## 2H-GaAgO$_{2}$ in P6$_{3}$/mmc, ε$_{biax}$ = -2.4% in the (0001) plane
PET-MAD-S 1.6+D3(BJ) (machine-learned potential) results
E(ε) − E(0): 14.53 meV atom⁻¹
direction-averaged in-plane stress σ$_{ip}$ (positive for tension): -8.632 GPa

## Ru5Si3 in Pbam, -0.8% biaxial strain in the (001) plane
PET-OMat-S (machine-learned potential) results
E(ε) − E(0): 1.826 meV atom⁻¹
direction-averaged in-plane stress σ$_{ip}$ (positive for tension): -2.832 GPa

## AlGa$_{5}$In$_{2}$P$_{8}$ in P3m1, +3% [1$\bar{1}$00] uniaxial strain
GFN1-xTB (tight binding) results
E(ε) − E(0): 6.005 meV atom⁻¹
uniaxial stress (tension positive): 2.786 GPa

## Ta in Im-3m, +1.12% shear strain between [110] and [001]
EAM (force field) results
E(ε) − E(0): 0.612 meV atom⁻¹
σ$_{shear}$: 0.976 GPa

## InCu$_{2}$ScO$_{4}$ in P2/m, -1.5% [100] uniaxial strain
SevenNet-0 (machine-learned potential) results
E(ε) − E(0): 1.162 meV atom⁻¹
uniaxial stress (tension positive): -1.800 GPa

## NiO in R-3m, +1.5% biaxial strain in the (0001) plane
PET-OMat-S (machine-learned potential) results
E(ε) − E(0): 3.906 meV atom⁻¹
direction-averaged in-plane stress σ$_{ip}$ (positive for tension): 4.541 GPa

## SrBaF$_{4}$ in Pmn2$_{1}$, +1.2% shear deformation between [010] and [100]
GGA-PBE results
E(ε) − E(0): 0.201 meV atom⁻¹
σ$_{shear}$: 0.307 GPa

## Hf$_{4}$SO$_{7}$ in P1, +2% [010] uniaxial strain
SevenNet-l3i5 (machine-learned potential) results
E(ε) − E(0): 2.440 meV atom⁻¹
uniaxial stress (tension positive): 3.206 GPa